First-principles data

Task: estimate the PBE result for ordered NiSi$_{0.5}$Ge$_{0.5}$(010) surface in Pmc2$_{1}$ (5.7 Å film).
Answer: electronic density of states near the Fermi level (within about 0.2 eV) 0.656 states/eV per atom